1. tungstic oxide (WO$_3$) (P2$_1$/c), zinc at the tungsten position (ZnW): DD-RSH-CAM (remark: this charge state isn't settled) closest zinc–oxygen distance, charge state +2 1.82 angstrom, magnitude of the Zn displacement from its lattice site for defect charge +2 1.08 angstrom, closest zinc–oxygen distance, charge state +1 1.85 angstrom, magnitude of the Zn displacement from its lattice site for defect charge +1 0.76 angstrom, closest zinc–oxygen distance, charge state 0 1.85 angstrom, magnitude of the Zn displacement from its lattice site for defect charge 0 0.68 angstrom